| Formula | System | Theory | Remark | Result |
|---|---|---|---|---|
| amorphous InGaZnO₄ (a-InGaZnO₄) | O atom (bonded to 2 In, 1 Ga and 1 Zn; 2.99 Å from the defect) at an O vacancy holding one H (charge -1; as H on metal; the missing O was bonded to 1 In, 1 Ga and 1 Zn; nearest metals Ga at 1.4 Å, In at 1.7 Å, Zn at 2.2 Å, Zn at 3.3 Å and In at 3.5 Å) | DFT-r2SCAN | not checked against measurements; a learned potential made the glass; metals trap two of the electrons, and in HSE06 such forms are almost never as stable as charge +1; without the cell's charged background, about 0.2 eV higher per unit of positive charge; with the core hole its sign may differ | initial-state O 1s core-level shift (CLS) from the mean O binding energy in the defect-free film 0.27 eV; initial-state ΔBE(O 1s) vs. the same atom without the defect 0.08 eV |
| 8-formula-unit perovskite SrTiO₃ cell containing 1 Ga in place of Ti and 1 H on interstitial sites | lowest-energy configuration found, zero stress, space group Pm | r2SCAN+rVV10 | not checked against measurements; its symmetry isn't settled | computed band gap E_g 2.29 eV |
| loss of one F atom from adsorbed BHF to the Mo(111) surface, leaving BH* and F* | - | harmonic transition-state theory on optB88-vdW//rev-vdW-DF2 | the same calculation in rev-vdW-DF2 missed its lab check on barriers | log10 k_fwd (s⁻¹) at 200 °C 9.5; log10 k_fwd (s⁻¹) at 300 °C 10.1; log10 k_fwd (s⁻¹) at 400 °C 10.5; common logarithm of the rate constant of the back reaction in s⁻¹ per site, at 300 °C and unit coverages 5.3 |
| amorphous SiO₂ with 1.4 × 10¹⁴ free OH groups/cm² | etch step (*O)3SiF + HF(g) → (*O)2SiF2 + *OH (HF breaking the Si-O back bond, with a neighbouring group of the surface as the proton's relay), fourfold-coordinated Si, initially 1.58 Å from F and 1.62/1.64/1.66 Å from its O neighbors, 1.62 Å bond dissociates, 1.45 nm² simulation cell | transition-state theory on rev-vdW-DF2//r2SCAN+rVV10 | r2SCAN+rVV10 missed its lab check on barriers; one patch of a glass that a learned potential made; one site of one small amorphous model; the surface is metastable, as it has a lower form | log10 reaction rate (s⁻¹ per free site, from gas, 1 Torr, 25 °C) -17.6; log10 reaction rate (s⁻¹ per free site, from gas, 1 Torr, 250 °C) -9.0; log10 reaction rate (s⁻¹ per free site, from gas, 1 Torr, 600 °C) -4.3; log10 of the rate constant in s⁻¹ for reaction from the adsorbed state at 25 °C -13.7; log10 of the rate constant in s⁻¹ for reaction from the adsorbed state at 250 °C -2.7; log10 of the rate constant in s⁻¹ for reaction from the adsorbed state at 600 °C 3.1 |
| the reaction H2O* → OH* + H* on Si-terminated IrSi(011) (axes b < a < c) | - | harmonic transition-state theory on r2SCAN+rVV10//rev-vdW-DF2 | the same calculation in rev-vdW-DF2 missed its lab check on barriers | log10 k_fwd (s⁻¹) at 200 °C 11.6; log10 k_fwd (s⁻¹) at 300 °C 11.7; log10 k_fwd (s⁻¹) at 400 °C 11.8; common logarithm of the rate constant of the back reaction in s⁻¹ per site, at 300 °C and unit coverages 1.9; log10 γ at 300 °C, γ = reaction probability per gas-surface collision 0.0 |
| the gas-phase reaction W(nPr)Cl5 → WCl5 + nPr | - | ωB97M-V//PBE0-D3(BJ) | spin-orbit coupling is treated only roughly | BDE_298 89.3 kJ/mol; reaction free energy at 298 K and 1 bar 28 kJ/mol; reaction free energy at 500 K and 1 bar -12 kJ/mol; reaction free energy at 700 K and 1 bar -52 kJ/mol |
| face-centred cubic Ir(111) / S / face-centred cubic Ir(111) stack with S at 6.9 × 10¹⁴ cm⁻² | layers from bottom to top, close-packed rows in parallel, the two leads related by a twin | r2SCAN + Landauer transport | this method missed its lab check on sharp joins of pure metals; an idealized interface | AR 0.677 fΩ m²; mean electron reflectivity 56.2 %; areal Landauer conductance 0.8298 ×10¹⁵ S/m² |
| gas-phase reaction MoCpMe(CO)3 + H2 → MoCpH(CO)3 + CH4 | - | ωB97M-V//PBE0-D3(BJ) | not checked against measurements | reaction enthalpy ΔH_r at T = 298 K -94.9 kJ/mol; reaction free energy at 298 K and 1 bar -105 kJ/mol; reaction free energy at 500 K and 1 bar -111 kJ/mol; reaction free energy at 700 K and 1 bar -116 kJ/mol |